Computed values

r²SCAN+rVV10 predicts that Hg2Mo3I7Cl [P-1] has a shear modulus of 4 GPa and a modulus of elasticity of 10 GPa. r²SCAN+rVV10 predicts that Rb4CrSe4 [#137] has a shear modulus of 7 GPa and a modulus of elasticity of 19 GPa. When CaO (lime, Fm-3m) is measured, the shear modulus is 76.1 GPa (polycrystal, 298 K, 98% dense, ultrasonic interferometry). r2SCAN gives calcia (CaO) [#225] a shear modulus of 69 GPa and a modulus of elasticity of 169 GPa. r2SCAN predicts that IrPtGe2 [#31] has a shear modulus of 83 GPa and a modulus of elasticity of 217 GPa. r2SCAN gives Y3Ag2In [P-3m1] a shear modulus of 26 GPa and a modulus of elasticity of 68 GPa. r2SCAN gives LiAgInAlO4 [#11] a shear modulus of 48 GPa and a modulus of elasticity of 128 GPa. r²SCAN+rVV10 gives AgMgPS4 [#7] a shear modulus of 15 GPa and a modulus of elasticity of 40 GPa. r2SCAN gives Yb2TaN3 [#15] a shear modulus of 52 GPa and a modulus of elasticity of 134 GPa. r2SCAN gives Hf4Ir2Pd2Sn2SbAs [C2] a shear modulus of 67 GPa and a modulus of elasticity of 175 GPa. r2SCAN gives NaCuHfSe3 [#62] a shear modulus of 19 GPa and a modulus of elasticity of 48 GPa. r²SCAN+rVV10 predicts that Ca3Mg3Te2O12 [#146] has a shear modulus of 56 GPa and a modulus of elasticity of 144 GPa. PBEsol predicts that YZrN2 [#166] has a shear modulus of 153 GPa and a modulus of elasticity of 372 GPa. r²SCAN+rVV10 gives La3ZnAlSeS6 [#4] a shear modulus of 32 GPa and a modulus of elasticity of 82 GPa. r²SCAN+rVV10 predicts that K2Sn2O3 [Pmmn] has a shear modulus of 23 GPa and a modulus of elasticity of 54 GPa. r2SCAN predicts that hexagonal divanadium nitride has a shear modulus of 151 GPa and a modulus of elasticity of 385 GPa. r²SCAN+rVV10 gives Os3AsP5 [#31] a shear modulus of 166 GPa and a modulus of elasticity of 397 GPa.